lone Mo adatom on the Ti-alloyed Ru(0001) surface, with Ti in 25% of top-layer sites by r²SCAN+rVV10 (remark: the added element's arrangement is assumed) => distance to the nearest Ru atom (at its lowest site) 2.34 Å, height above the clean surface's outermost atom (at its lowest site) 1.60 Å, Bader charge (at its lowest site) 0.38 e, magnitude of its Hirshfeld spin moment (at its lowest site) 0.00 μB